crystal, symmetry, system, functional, remark, substitution energy [eV]
ordered Ta0.5Nb0.5P, Pc, "point defect Sb_P (next to 1 Nb and 5 Ta), 1 in 16", LDA, doubtful: it includes the strain energy of another functional's geometry, 3.03
wurtz-stannite Ag2CdSiS4, -, "point defect Se_S (site 1 of 3), 1 in 16", PBEsol, -, 0.36
ZrMn6GaGe5, P-6m2, "point defect Si_Ge (site 4 of 4), 1 in 15", MACE-MPA-0 (machine-learned potential), -, -0.14
Zr4CN3, P4/mmm, "point defect S_C, 1 in 4", SevenNet-0 (machine-learned potential), -, 0.01